{"formula": "Li5(B2H7)2(BH4)3", "sg": "Cmmm, No. 65", "xc": "DFT-r2SCAN", "formation energy per atom [eV per atom]": -0.29}
{"formula": "MnScN2", "sg": "Pmmn, No. 59", "xc": "DFT-r2SCAN", "formation energy per atom [eV per atom]": -1.33}
{"formula": "MnNi2", "sg": "I41/amd", "xc": "DFT-r2SCAN", "formation energy per atom [eV per atom]": -0.19}
{"formula": "BaTi2Se5", "sg": "I4/mmm, No. 139", "xc": "DFT-r2SCAN", "formation energy per atom [eV per atom]": -1.28}
{"formula": "ZrTi2Si", "sg": "Cmcm, No. 63", "xc": "DFT-r2SCAN", "formation energy per atom [eV per atom]": -0.55}
{"formula": "Ge3As2Se3", "sg": "P2, No. 3", "xc": "r2SCAN+rVV10", "formation energy per atom [eV per atom]": -0.20}
{"formula": "NaReSiO6", "sg": "P-1, No. 2", "xc": "DFT-r2SCAN", "formation energy per atom [eV per atom]": -2.30}
{"formula": "BaMgVF6", "sg": "Pbcn, No. 60", "xc": "r2SCAN+U", "formation energy per atom [eV per atom]": -3.68}
{"formula": "Mg3IrO5", "sg": "P21/m, No. 11", "case": "spin polarization neglected", "xc": "DFT-r2SCAN", "formation energy per atom [eV per atom]": -2.24}
{"formula": "ScFeAl", "sg": "Imma, No. 74", "xc": "DFT-r2SCAN", "formation energy per atom [eV per atom]": -0.37}
{"formula": "La3TiP5", "sg": "P63/mcm, No. 193", "xc": "DFT-r2SCAN", "formation energy per atom [eV per atom]": -1.44}
{"formula": "Cu3Mg2GaO8", "sg": "P4332, No. 212", "xc": "DFT-r2SCAN", "formation energy per atom [eV per atom]": -1.55}
{"formula": "In4As2S3", "sg": "Cc, No. 9", "xc": "r2SCAN+rVV10", "formation energy per atom [eV per atom]": -0.53}
{"formula": "Cu4AlB", "sg": "Aem2, No. 39", "case": "spin polarization neglected", "xc": "DFT-r2SCAN", "formation energy per atom [eV per atom]": 0.12}
{"formula": "BaCo2NbN3", "sg": "P4/nmm, No. 129", "xc": "DFT-r2SCAN", "formation energy per atom [eV per atom]": -0.57}
{"formula": "MoMn3Al2C2", "sg": "P3m1, No. 156", "xc": "DFT-r2SCAN", "formation energy per atom [eV per atom]": -0.18}
{"formula": "Cs3FeI3Br2F", "sg": "P1, No. 1", "xc": "r2SCAN+U", "formation energy per atom [eV per atom]": -1.59}
{"formula": "Na4Cu2Co2O5", "sg": "P42/mnm", "xc": "r2SCAN+U", "formation energy per atom [eV per atom]": -1.06}
{"formula": "CuIn2Si2N5", "sg": "Aea2", "xc": "DFT-r2SCAN", "formation energy per atom [eV per atom]": -0.53}
{"formula": "GaTa3N6", "sg": "Pna21", "xc": "DFT-r2SCAN", "formation energy per atom [eV per atom]": -1.04}
{"formula": "Zn3O2Se", "sg": "P21, No. 4", "case": "spin polarization neglected", "xc": "r2SCAN+rVV10", "formation energy per atom [eV per atom]": -1.30}
{"formula": "WFe2P", "sg": "I-42m, No. 121", "xc": "DFT-r2SCAN", "formation energy per atom [eV per atom]": -0.15}
{"formula": "Cu2TiO5", "sg": "P1, No. 1", "xc": "DFT-r2SCAN", "formation energy per atom [eV per atom]": -1.59}
{"formula": "tungsten(VI) oxide", "sg": "P63, No. 173", "xc": "r2SCAN+rVV10", "formation energy per atom [eV per atom]": -2.32, "observed": "WO3 (P21/c): formation enthalpy = -195.7 kcal/mol (298 K)"}
{"formula": "ScW", "sg": "Cmmm, No. 65", "xc": "DFT-r2SCAN", "formation energy per atom [eV per atom]": 0.35}
{"formula": "NaCaP", "sg": "P-62m, No. 189", "xc": "LAK", "formation energy per atom [eV per atom]": -0.94}
{"formula": "ScOs2BC2", "sg": "P63/mmc", "xc": "DFT-r2SCAN", "formation energy per atom [eV per atom]": -0.12}
{"formula": "Co7Ge2", "sg": "Im-3m, No. 229", "xc": "DFT-r2SCAN", "formation energy per atom [eV per atom]": 0.02}
{"formula": "Hf3Ta2Ga2Si", "sg": "Cmcm, No. 63", "xc": "DFT-r2SCAN", "formation energy per atom [eV per atom]": -0.62}
{"formula": "LaCr3As3", "sg": "P21/m", "xc": "r2SCAN+rVV10", "formation energy per atom [eV per atom]": -0.66}
{"formula": "Sr3La2Sb4", "sg": "P41212", "xc": "DFT-r2SCAN", "formation energy per atom [eV per atom]": -1.37}
{"formula": "(NO2)2Zr4(NO3)(PO4)2(OH)F10", "sg": "P1, No. 1", "xc": "DFT-r2SCAN", "formation energy per atom [eV per atom]": -2.38}